Simulation summary

With r2SCAN, we obtain for Ba7NiAl6Si7 [P-6m2] a D_calc of 3.98 g/cm³, a formation energy with respect to competing phases of 60 meV/atom, a cohesive energy per atom of 3.93 eV atom⁻¹ and a DOS at the Fermi level of 0.46 per eV per atom. With PBEsol, we obtain for LiScRhGe [F-43m] a D_calc of 6.45 g/cm³ and a DOS at the Fermi level of 0.70 per eV per atom. Calculations on AgCd2TaF6 [P-31m] with r2SCAN+rVV10 yield a D_calc of 6.77 g/cm³, a formation energy with respect to competing phases of 88 meV/atom, a cohesive energy per atom of 4.34 eV atom⁻¹ and a DOS at the Fermi level of 0.08 per eV per atom. Calculations on Cs2Ti3O7 [P-42_1m] with r2SCAN+rVV10 yield a D_calc of 3.73 g/cm³, a formation energy with respect to competing phases of 72 meV/atom and a cohesive energy per atom of 6.03 eV atom⁻¹. When TiFeH2 (phase not stated) is measured, the density is 5.47 g/cm³. With r2SCAN, we obtain for TiFeH2 [Cmmm] a D_calc of 5.72 g/cm³, a formation energy with respect to competing phases of 161 meV/atom, a cohesive energy per atom of 3.75 eV atom⁻¹ and a DOS at the Fermi level of 0.39 per eV per atom. With rev-vdW-DF2, we obtain for WI6 [P-31m] a D_calc of 6.25 g/cm³ and a DOS at the Fermi level of 0.15 per eV per atom. With r2SCAN+rVV10, we obtain for Ca2NI [R-3m] a D_calc of 4.09 g/cm³, a formation energy with respect to competing phases of -106 meV/atom and a cohesive energy per atom of 4.09 eV atom⁻¹. Calculations on LaSbF6 [Amm2] with r2SCAN+rVV10 yield a D_calc of 5.70 g/cm³, a formation energy with respect to competing phases of 39 meV/atom and a cohesive energy per atom of 5.04 eV atom⁻¹. Calculations on Sr3CaSn16 [Imm2] with r2SCAN yield a D_calc of 6.39 g/cm³, a formation energy with respect to competing phases of 68 meV/atom, a cohesive energy per atom of 3.27 eV atom⁻¹ and a DOS at the Fermi level of 0.52 per eV per atom. With r2SCAN, we obtain for cubic perovskite CsSrF3 a D_calc of 4.26 g/cm³, a formation energy with respect to competing phases of 18 meV/atom and a cohesive energy per atom of 4.69 eV atom⁻¹. With r2SCAN+D4, we obtain for NeAs2 [P63/mmc] a D_calc of 3.50 g/cm³ and a formation energy with respect to competing phases of 38 meV/atom. Calculations on CaMgGeO4 [Pnma] with r2SCAN yield a D_calc of 3.73 g/cm³, a formation energy with respect to competing phases of 0 meV/atom and a cohesive energy per atom of 5.40 eV atom⁻¹. With r2SCAN+rVV10, we obtain for Y3RuI3 [P2_1/m] a D_calc of 5.63 g/cm³, a formation energy with respect to competing phases of -9 meV/atom, a cohesive energy per atom of 4.58 eV atom⁻¹ and a DOS at the Fermi level of 0.27 per eV per atom. With r2SCAN+rVV10, we obtain for CsBeBr3 [Immm] a D_calc of 3.97 g/cm³, a formation energy with respect to competing phases of -4 meV/atom and a cohesive energy per atom of 3.40 eV atom⁻¹. With r2SCAN, we obtain for YAgS2 [R-3m] a D_calc of 5.05 g/cm³ and a cohesive energy per atom of 4.75 eV atom⁻¹. Calculations on Ra3GeO [Pnma] with r2SCAN+rVV10 yield a D_calc of 7.57 g/cm³, a formation energy with respect to competing phases of -25 meV/atom and a cohesive energy per atom of 3.75 eV atom⁻¹. With r2SCAN, we obtain for LuPaO4 [P4/mmm] a D_calc of 10.38 g/cm³, a formation energy with respect to competing phases of -126 meV/atom and a cohesive energy per atom of 7.66 eV atom⁻¹. As measured, PdTe (P63/mmc) has a density of 9.18 g/cm³ (kotulskite, nickeline type). With rev-vdW-DF2, we obtain for kotulskite (PdTe) [P63/mmc] a D_calc of 8.95 g/cm³ and a DOS at the Fermi level of 0.52 per eV per atom. Calculations on Bi2Ga2Se5 [P-3m1] with r2SCAN+D4 yield a D_calc of 6.41 g/cm³ and a formation energy with respect to competing phases of 67 meV/atom. With r2SCAN, we obtain for Ni2BeSi2 [P3m1] a D_calc of 5.35 g/cm³, a cohesive energy per atom of 4.91 eV atom⁻¹ and a DOS at the Fermi level of 0.225 per eV per atom. With r2SCAN+rVV10, we obtain for K4H2Cl [R-3m] a D_calc of 1.49 g/cm³, a formation energy with respect to competing phases of 43 meV/atom, a cohesive energy per atom of 2.17 eV atom⁻¹ and a DOS at the Fermi level of 0.12 per eV per atom. Calculations on SrRhP [P63/mmc] with r2SCAN yield a D_calc of 5.71 g/cm³, a cohesive energy per atom of 4.58 eV atom⁻¹ and a DOS at the Fermi level of 0.958 per eV per atom. With r2SCAN+rVV10, we obtain for BaThBr6 [Pmma] a D_calc of 5.68 g/cm³, a formation energy with respect to competing phases of 45 meV/atom and a cohesive energy per atom of 4.34 eV atom⁻¹. With r2SCAN+rVV10, we obtain for AgMgInTe3 [Cm] a D_calc of 5.21 g/cm³, a formation energy with respect to competing phases of 18 meV/atom and a cohesive energy per atom of 3.07 eV atom⁻¹. With optB86b-vdW, we obtain for Tl2ZnSe2S2 [C2] a D_calc of 6.27 g/cm³. With r2SCAN, we obtain for Ta2CN [R-3m] a D_calc of 14.68 g/cm³, a formation energy with respect to competing phases of 121 meV/atom, a cohesive energy per atom of 7.98 eV atom⁻¹ and a DOS at the Fermi level of 0.25 per eV per atom. With r2SCAN+rVV10, we obtain for CsTaN2 [I-42d] a D_calc of 6.78 g/cm³, a formation energy with respect to competing phases of -256 meV/atom and a cohesive energy per atom of 5.85 eV atom⁻¹. Measurements on PbSc2Se4 (orthorhombic) find a density of 5.9808 g/cm³ (calculated from lattice parameters, X-ray diffraction). With r2SCAN+rVV10, we obtain for PbSc2Se4 [Pnma] a D_calc of 5.97 g/cm³, a formation energy with respect to competing phases of 5 meV/atom and a cohesive energy per atom of 4.79 eV atom⁻¹. Calculations on Na2MgNi3O8 [R-3m] with r2SCAN+U yield a D_calc of 4.05 g/cm³ and a formation energy with respect to competing phases of 24 meV/atom. Calculations on Ba2AgH4 [I4/mmm] with r2SCAN yield a D_calc of 5.03 g/cm³, a formation energy with respect to competing phases of 130 meV/atom, a cohesive energy per atom of 2.74 eV atom⁻¹ and a DOS at the Fermi level of 0.20 per eV per atom. Calculations on Li2AgCd [Fm-3m] with r2SCAN yield a D_calc of 5.88 g/cm³, a formation energy with respect to competing phases of 17 meV/atom, a cohesive energy per atom of 1.97 eV atom⁻¹ and a DOS at the Fermi level of 0.32 per eV per atom. Calculations on CuSc3SiS7 [P6_3] with r2SCAN yield a D_calc of 3.41 g/cm³, a formation energy with respect to competing phases of 89 meV/atom and a cohesive energy per atom of 4.96 eV atom⁻¹.